Calculated properties

* non-crystalline GeSe, reaction Ge-Ge + H2O → Ge-OH + H-Ge of one molecule with one Ge-Ge bond, at one 2.65 Å bond picked for a low transition state, with the attacked Ge bonded to 2 Se and 2 Ge, and the leaving Ge to 2 Se and 2 Ge at angles of 99°, 108° and 140° to the bond, at the transition state: r²SCAN+rVV10 (remark: a learned potential made the glass; the highest of 2 saddles) atoms-in-molecules (AIM) charge on the Ge undergoing attack 0.76 e, Bader charge on the leaving Ge atom 0.38 e, Bader charge of the oxygen from the molecule -1.27 e, AIM charge on the hydrogen atom being transferred 0.56 e